First-principles data

We ran DFT-PBEsol on diffusion of the Cu vacancy along the coincidence interface of Al-terminated θ-CuAl2(001) with O-terminated α-quartz SiO2(0001) (3:5 coincidence cell, rotation angle 15°, SiO2 strained by 3.5% and -0.4%) (remark: the same calculation in r2SCAN missed its lab check; an idealized interface) and found that its migration barrier along [010] is 1.73 eV, its migration barrier along [-100] is 1.73 eV, its lowest activation energy for migration along the boundary minus that in the bulk is 0.95 eV and its migration barrier in the easiest direction minus the bulk's, plus the segregation energy is 0.27 eV. When an F atom (bonded to W, and to Al of the surface; F-W 2.18 Å, F-surface Al 1.80 Å; one of 2 alike) of intact adsorbed WF6 on clean NiAl(110) slab (coverage = 1.08/nm2) is calculated with RPBE ΔSCF on r²SCAN+rVV10 geometries (remark: not checked against measurements; partly dissociated, with a bond stretched by over 18%; may be in another magnetic state; at best metastable, as a reacted form is lower), the F 1s core-level shift (CLS) from F bound to W in gas-phase WF6 after conversion to the vacuum scale by adding the adsorbate-free surface's work function is -3.69 eV. We ran rev-vdW-DF2 on WO2I adsorbed on the Si-terminated (112) surface of tetragonal WSi2 (remark: this method missed its lab check) and found that its chemisorption or physisorption energy (negative if bound) is -5.04 eV and its ΔE_form (ref. W(s), HI(g), H2O(g), H2(g)) is -3.25 eV. When a surface Ru atom (bonded to H, O and 9 Ru; 1.1 Å below the adsorbate-free surface's top heavy atom; one of 2 alike) beside reacted BH3 (split into BH2 (on O and Ru) and H (on Ru)) on (2×2)-O_hcp/Ru(0001) at θ_O = 0.25 (coverage = 0.99/nm2) is calculated with RPBE ΔSCF on r²SCAN+rVV10 geometries (remark: its lab check passed, but had no case like this; other products may be lower), the Ru 3d5/2 BE (vs. E_F, one-point calibration to experiment) is 279.97 eV and the Ru 3d5/2 chemical shift referenced to the substrate's own Ru 3d5/2 line is -0.02 eV. We ran DD-PBE0 on r²SCAN geometries on an extra Na atom in amorphous SiO2 of ordinary density, built by bond switching (Fermi level at mid-gap) (remark: not checked against measurements; the glass is a bond-switching model) and found that its energetically favored charge state is 1 e. When the reaction [C2H5O]* + MoF6 → F* + [C2H5O]MoF5 at a full inhibitor layer of ethanol (bound by EtOH + OH* → C2H5O* + H2O; 3.4 per nm²), less one molecule per cell, on a-SiO2 slab with 4.1 surface OH per nm² (cell footprint 1.45 nm², gas pressure set to 10 Pa) is calculated with transition-state theory on HSE06-D3(BJ)//r²SCAN+rVV10 (remark: not checked against measurements; one patch of a glass that a learned potential made; the slab has a lower form; with estimated vibrations), the common logarithm of the net per-site reaction rate in s⁻¹ at 250 °C, competition from other reactions ignored is -11.1, the common logarithm of the net per-site reaction rate in s⁻¹ at 400 °C, competition from other reactions ignored is -8.9 and the common logarithm of the net per-site reaction rate in s⁻¹ at 550 °C, competition from other reactions ignored is -7.4. When an O atom (bonded to 3 In at 2.07 to 2.18 Å; 2.2 Å from the defect's centre; 4.3 Å into the amorphous InGaZnO4 from the interface) at an O vacancy (charge +2; 5.2 Å into the amorphous InGaZnO4 from the interface) in a stack of HfO2 on InGaZnO4 (both amorphous) is calculated with PBEsol ΔSCF on HSE06 geometries (remark: atoms' shifts narrowly missed their lab check; one small model of the interface; includes a wider rearrangement of the stack; atoms move off their sites), the ΔBE (O 1s, same atom, with defect minus without) is 0.27 eV, the initial-state term of ΔE_B(O 1s) relative to the same atom in the defect-free model is 0.39 eV and the ΔE_B^final(O 1s), screening term only, vs. the same atom without the defect is -0.12 eV. When CH2CHCCH/IrAl(110) with mixed Al/Ir termination is calculated with r²SCAN+rVV10//rev-vdW-DF2 (remark: the same calculation in rev-vdW-DF2 missed its lab check on binding energies), the ΔG_ads (harmonic approximation, 200 °C, 10 Pa) is -1.85 eV, the ΔG_ads (harmonic approximation, 300 °C, 10 Pa) is -1.54 eV and the ΔG_ads (harmonic approximation, 400 °C, 10 Pa) is -1.23 eV. We ran HSE06-D3(BJ)//r²SCAN+rVV10 on the reaction C8H17S* → C8H16 + SH* at a full inhibitor layer of 1-octanethiol (bound by OctSH + OH* → C8H17S* + H2O; 4.5 per nm²) on amorphous Al2O3 with 7.2 OH per nm² (1.11 nm² cell) (remark: r2SCAN+rVV10 missed its lab check on layers' densities and losses; one patch of a glass that a learned potential made; the slab has a lower form) and found that its kinetic barrier is 2.35 eV, its energy of reaction to the adsorbed products is 1.05 eV, its reaction energy including product desorption is 1.53 eV and its desorption energy E_des of the gas-phase product is 0.48 eV. We ran ωB97M-V//r²SCAN+rVV10 on the reaction O-H* + HfCp2Cl2 → O-Hf(C5H5)2Cl* + HCl (first ligand exchange) on hydroxylated monoclinic HfO2(-111), with 2.3 terminal OH and 2.3 bridging OH per nm² (1.31 nm² cell) (remark: r2SCAN+rVV10 missed its lab check on barriers; a higher saddle may lie on the way; a lower path may exist; no saddle was found; the reference surface relaxed to a lower form; the surface rearranged as it relaxed) and found that its activation barrier relative to the start of the reaction pathway is 1.76 eV. We ran scalar-relativistic r²SCAN on a pair of neutral Ni and Zn atoms in vacuum (lowest-energy electronic solution found, classical scattering integral over the repulsive part of the pair potential, energy as E_CM) (remark: not checked against measurements) and found that its σ_m at 100 eV is 3.48 Å², its σ_m at 300 eV is 2.18 Å², its σ_m at 1000 eV is 1.15 Å² and its σ_m at 3000 eV is 0.590 Å². When the reaction Mo((CH3)3CNH2)((CH3)3CN)N* → Mo((CH3)3CN)N* + (CH3)3CNH2* on Mo/N-terminated β-Mo2N(001) is calculated with harmonic transition-state theory on optB88-vdW//rev-vdW-DF2 (remark: the same calculation in rev-vdW-DF2 missed its lab check on barriers; the program warned about an electronic state), the common logarithm of the rate constant of the back reaction in s⁻¹ per site, at 300 °C and unit coverages is 5.1. We ran ωB97M-V/SMD//B3LYP-D4 on the aqueous cleavage of the Hf-N bond of Hf(NH2)3-NHHf(NH2)3 (a cluster model of a nitrogen-rich nitride of Hf) by OH⁻ (hydrolytic pathway, 1 M etchant, 3 added explicit waters) (remark: this method missed its lab check; includes the metal's uptake of water; the metal may hold too few waters; forms with a further bridge, which can be much lower, were left out) and found that its complexation free energy at 25 °C (reactant complex minus separated reactants) is -268.4 kJ mol⁻¹, its free energy change from the separate reactants to the Hf-N bond-breaking transition state at 25 °C is -214.1 kJ mol⁻¹ and its relative Gibbs energy of the post-reaction complex (25 °C, separated reactants as zero) is -292.0 kJ mol⁻¹. We ran ωB97X-D3(BJ) on gaseous SiI(OMe)2⁻ (singlet, anion of: iododimethoxosilicon) and found that its net Hirshfeld charge on the Si atom is 0.07 e, its net Hirshfeld charge on the I atom is -0.47 e and its Hirshfeld charge per OMe ligand is -0.30 e. We ran r²SCAN+rVV10 on layered hexagonal (held flat) AlN with B on 16.7% of the cation sites (clamped to the wurtzite phase's (0001) plane at +1% biaxial strain, one quasi-random Al40B8N48 cell) and found that its CN_eff(Al) is 3.6, its average bond length of Al is 1.845 angstrom, its CN_eff(B) is 2.9, its average bond length of B is 1.507 angstrom, its CN_eff(N) is 2.9 and its average bond length of N is 1.725 angstrom. We ran transition-state theory on r²SCAN+rVV10 on the reaction Si-H* + Hf(MeCp)2Me(OMe) → Si-Me* + HfH(MeCp)2(OMe) (Hf(MeCp)2Me(OMe) = methoxo(methyl)bis(methylcyclopentadienyl)hafnium) on Si(100)-(2×1) with H-Si-Si-H surface dimers (one H per dimer atom) (cell footprint 1.18 nm², gas pressure set to 10 Pa) (remark: this method missed its lab check on sticking probabilities; with estimated vibrations) and found that its log10 of the frequency factor for reaction of the adsorbed molecule in s⁻¹ at 250 °C is 11.9 and its decadic logarithm of the rate coefficient in s⁻¹ for reaction out of the adsorbed state at 250 °C is -1.8. We ran rev-vdW-DF2 on solid Ru(C12H27P)2(C3H5O3)2(CO)2 (C12H27P has SMILES CCCCP(CCCC)CCCC, C3H5O3 has SMILES COCC(=O)[O-]) (molecular solid, space group: C2/c, formula units per primitive cell: 2) and found that its ρ is 1.268 g/cm³ and its lattice parameter (unique axis) is 31.410 angstrom. We ran ωB97X-D3(BJ) on the gas-phase reaction Si(CH3)2(N(CH3)2)2 + Si(NH2)4 → Si(CH3)2(N(CH3)2)(NHSi(NH2)3) + HN(CH3)2 (second reactant: a molecular model of an amino group; surface modeled: silicon nitride) and found that its singlet TS entropy relative to isolated reactants (T = 298 K, p = 1 bar) is -204.0 J/(mol K) and its ZPE(TS) − ΣZPE(isolated reactants) for the singlet path is 6.5 kJ mol⁻¹. When an O atom (bonded to 1 In, 1 Ga and 2 Zn at 1.87 to 2.19 Å) in reduced-density amorphous InGaZnO4 (ρ = 5.24 g cm⁻³) (pristine structure from quench run 2) is calculated with r²SCAN with semicore states (remark: such values missed their lab check; a learned potential made the glass), the nuclear quadrupole coupling constant C_Q of ¹⁷O is -2.33 MHz. When RuCl2(CO)2* dissociation to RuCl2(CO)* + CO* on RuAl(100)-Al is calculated with harmonic transition-state theory on r²SCAN+rVV10//rev-vdW-DF2 (remark: the same calculation in rev-vdW-DF2 missed its lab check on barriers), the log10 of the forward rate constant in s⁻¹ at 200 °C is -2.3, the log10 of the forward rate constant in s⁻¹ at 300 °C is 0.6, the log10 of the forward rate constant in s⁻¹ at 400 °C is 2.7 and the common logarithm of the rate constant of the back reaction in s⁻¹ per site, at 300 °C and unit coverages is 7.9. When gaseous IrI4⁻ (triplet, anion of: iridium tetraiodide) is calculated with ωB97X-D3(BJ) (remark: a ground state's spin is unsure), the E_ZPE is 0.068 eV, the minimum harmonic frequency ω_min is 23 cm^-1 and the highest harmonic vibrational frequency is 224 cm^-1. We ran CCSD(T)//PBE0-D3(BJ) on the gas-phase reaction Cr(CO)5(CNMe) → Cr(CO)4(CNMe) + CO (CNMe: methyl isocyanide) (remark: the program warned about an electronic state) and found that its BDE at 298 K is 173.9 kJ mol⁻¹. We ran rev-vdW-DF2 on SiH(CH3)2(a) → SiHCH3(a) + CH3(a) on the nickel (111) surface and found that its C–Si distance in the transition state, breaking bond is 2.39 angstrom, its magnitude of the imaginary frequency at the transition state in the rigid-slab approximation is 155 cm^-1, its net Bader charge of the adsorbate at the transition state is 0.33 e and its zero-point energy correction to the forward activation energy is -0.03 eV. We ran scalar-relativistic r²SCAN on a pair of neutral Cu and Mo atoms in vacuum (energetically lowest electronic state obtained) and found that its HOMO energy at 0.3 Å is -4.32 eV, its HOMO energy at 0.35 Å is -3.88 eV, its HOMO energy at 0.4 Å is -4.02 eV, its HOMO energy at 0.45 Å is -4.17 eV, its HOMO energy at 0.5 Å is -4.22 eV and its HOMO energy at 0.6 Å is -4.51 eV.